{"formula": "Na2GaAs2", "sg": "C2/m", "xc": "r2SCAN", "real part of the dielectric function at 633 nm": 11, "absorptive part ε2 of the complex permittivity for 633 nm light": 4.2}
{"formula": "TaNi2", "sg": "I4/mmm", "xc": "r2SCAN", "unscreened Drude ħω_p [eV]": 4.26, "minimum principal-axis bare plasma energy ħω_p,min [eV]": 3.84, "position of the lowest plasmon resonance [eV]": 16.99, "interband transition threshold [eV]": 0.35, "opaque-surface solar absorptance α_sol [%]": 49, "luminous transmittance of a 10 nm thick film [%]": 16}
{"formula": "BaAu2Zn2In", "sg": "P-3m1", "xc": "r2SCAN", "number of electrons in occupied 5p states per Ba atom": 6.0, "occupied Ba 5p band center relative to the Fermi level [eV]": -13.90, "number of electrons in occupied 5d states per Au atom": 9.7, "occupied Au 5d band center relative to the Fermi level [eV]": -4.86, "number of electrons in occupied 3d states per Zn atom": 10, "occupied Zn 3d band center relative to the Fermi level [eV]": -7.58}
{"formula": "BaAgGa2Al", "sg": "I-4m2", "xc": "r2SCAN", "cell volume per atom [Å³/atom]": 22.9}
{"formula": "Ni7InP2", "sg": "I4/mmm", "xc": "r2SCAN", "average net Bader charge per Ni atom [e]": 0.03, "average net Bader charge per In atom [e]": 0.52, "average net Bader charge per P atom [e]": -0.37}
{"formula": "FrHgPo", "sg": "Immm", "xc": "r²SCAN+rVV10", "electric field gradient (EFG) Vzz at francium nuclei [×10²¹ V/m²]": 8.71, "EFG asymmetry parameter η at the Fr site": 0.87, "electric field gradient (EFG) Vzz at polonium nuclei [×10²¹ V/m²]": -61.1, "EFG asymmetry parameter η at the Po site": 0.97}
{"formula": "La3MnIn3Ge2", "sg": "P-62m", "xc": "r2SCAN", "plasma frequency ωp [eV]": 1.55, "square root of the mean-square Fermi velocity [×10⁵ m/s]": 2.62, "bulk resistivity × electron mean free path [×10⁻¹⁶ Ω m²]": 56.8, "minimum unscreened plasma frequency [eV]": 1.53, "maximum plasma frequency [eV]": 1.58, "product of bulk resistivity and mean free path (ρ0λ) along the optimal axis [×10⁻¹⁶ Ω m²]": 54.8}
{"formula": "SmEr3S6", "sg": "P21/m", "xc": "r2SCAN", "shear modulus [GPa]": 38.1, "tensile modulus [GPa]": 98.6, "Poisson's coefficient ν": 0.29, "ρ [g/cc]": 6.12, "modulus of hydrostatic compression [GPa]": 79.7, "AU": 0.28}
{"formula": "V4O7F5", "sg": "P1", "xc": "r²SCAN+U", "compression modulus [GPa]": 27}
{"formula": "La3O3Se", "sg": "R-3", "xc": "r2SCAN", "shear modulus [GPa]": 43.2, "tensile modulus [GPa]": 111, "Poisson's coefficient ν": 0.28, "ρ [g/cc]": 5.88, "modulus of hydrostatic compression [GPa]": 83.7, "AU": 0.11}
{"formula": "Rb4La3AcSe8", "sg": "R-3m", "xc": "r²SCAN+rVV10", "ΔE_hull [meV atom⁻¹]": 2, "cohesive energy Ec [eV/atom]": 4.68, "ρ [g/cc]": 4.91, "formation enthalpy with spin-orbit coupling [eV/atom]": -2.086}
{"formula": "Fe4NiPt5", "sg": "P4/mmm", "xc": "r2SCAN", "Fe 3d partial density of states at the Fermi level per eV per Fe atom": 0.79, "Ni 3d partial density of states at the Fermi level per eV per Ni atom": 2.01, "Pt 5d partial density of states at the Fermi level per eV per Pt atom": 0.33}
{"formula": "Pb3(B3O7)(NO3)", "sg": "Pnma", "xc": "HSE06", "calculated electronic band gap [eV]": 4.50}
{"formula": "Li2Cr3(P2O7)2", "sg": "P-1", "xc": "r²SCAN+U", "average electron effective mass [m_0]": 12.00}
{"formula": "Yb2AmNbO6", "sg": "Pc", "xc": "r2SCAN", "bandgap calculated with spin–orbit coupling (SOC) [eV]": 0.00}
{"formula": "TlBa5I4", "sg": "I4/m", "xc": "r²SCAN+rVV10", "absorptive part ε2 of the interband dielectric function averaged from 800 to 2500 nm": 13}